Simulation summary

With r2SCAN, we obtain for an O atom (bonded to 1 In, 1 Ga and 2 Zn; 3.13 Å from the defect) at an O vacancy (charge +2; the missing O was bonded to 3 In and 1 Zn; nearest metals In at 1.8 Å, Zn at 2.2 Å, In at 2.4 Å, In at 2.6 Å and Zn at 3.3 Å) in InGaZnO₄ quenched into the amorphous state at 270 K ps⁻¹ (remark: such values missed their lab check; a learned potential made the glass; includes a lasting rearrangement of the glass) a ¹⁷O quadrupolar coupling constant C_Q of -1.28 MHz and a quadrupole asymmetry parameter η of 0.30.